crystal  space group  system  functional  remark  relaxation volume in charge state 0 [Å³]  dE_f/dε for biaxial strain in the (001) plane, tension positive, q = 0 [meV/%]  rate of change of the formation energy with uniaxial-stress tensile strain along [100], q = 0, lowest value over orientations [meV/%]  maximum ∂E_form/∂ε over orientations, uniaxial tension along [100] with lateral relaxation, charge state 0 [meV/%]
alpha-Al2O3  R-3c  Y on Al's site next to a vacancy of O, in its lowest form at each charge  HSE06  not checked against measurements  9.4  -332  -122  -111